Calculated properties

At the r2SCAN+rVV10 level, CdMgTeS (space group P3m1) shows a density ρ of 4.33 g/cm^3, a formation energy with respect to competing phases of 149 meV per atom and a cohesive energy of the solid of 3.14 eV atom⁻¹.
At the r²SCAN level, akimotoite (magnesium metasilicate) (space group R-3) shows a density ρ of 3.80 g/cm^3, a formation energy with respect to competing phases of 109 meV per atom and a cohesive energy of the solid of 5.94 eV atom⁻¹. As measured, it has a density of 3.8 g/cm³ (akimotoite).
At the vdW-DF-cx level, BiSbTe3 (space group R3m) shows a density ρ of 7.21 g/cm^3 and a formation energy with respect to competing phases of -1 meV per atom.
According to r²SCAN, Rh34AsS30 (space group P4/mmm) (no spin) has a density ρ of 7.56 g/cm^3, a cohesive energy of the solid of 4.80 eV atom⁻¹ and a Fermi-level density of states of 0.452 per eV per atom.